Compound & Space group & Case & Theory & Remark & Result & measured \\
\hline
BaPd2BiAs & P4mm, No. 99 & - & PBEsol & - & density of states within about 0.4 eV of the Fermi level 0.579 states/eV per atom; energy of mixing from BaPd2As2 and BaPd2Bi2 in the P4/mmm structure -2.628 meV/atom & - \\
NiRuSi4 & P4/mmm, No. 123 & - & LAK & - & density of states within about 0.4 eV of the Fermi level 0.311 states/eV per atom & - \\
β-TaNO(001) & P21/c, No. 14 & d_slab = 7.7 Å & PBE & - & ionization energy 6.85 eV & - \\
InAs & - & neutral indium on the arsenic site, 32-atom simulation cell, In-rich chemical potentials & PET-OMat-S (machine-learned potential) & - & formation energy 1.42 eV & - \\
CaF2 & Pmc21 & (010) surface, 12.5 Å film & PBE & - & theoretical band gap 5.72 eV & bulk CaF2 (Fm-3m): band gap = 12.0 eV (approximate value) \\
LiAsSe2 & C2/m & - & MACE-MPA-0 (machine-learned potential) & - & shear modulus (Hill average) 11.08 GPa; Young's modulus (Hill average) 26.94 GPa; Poisson's ratio (Hill average) 0.216; longitudinal speed of sound in a polycrystal 2.679 km/s; transverse speed of sound in a polycrystal 1.613 km/s; elastic Debye temperature 185.7 K & - \\
β-Ge3N4 & P63/m & C substituting for N (site 1 of 2), 1 in 16 & HSE06@PBE & doubtful & theoretical widest gap near the Fermi level 2.041 eV & - \\
SnGeBi4Se8 & - & 2D form & r2SCAN & doubtful & electron affinity 5.63 eV & - \\
RuNiAl2(110) & P4/mmm, No. 123 & d_slab = 8.4 Å & PBEsol & - & surface energy 2.20 J/m2 & - \\
Ta5Nb(100) & P2/m, No. 10 & d_slab = 11.3 Å & PBE & - & work function 3.45 eV & - \\
InGaZnO4(11-20) & R3m, No. 160 & d_slab = 4.9 Å & LDA & - & surface energy 1.43 J/m2 & - \\
Ge4H & - & 2D form, bromine replacing the outermost hydrogen & HSE06 & - & electron affinity 5.10 eV & - \\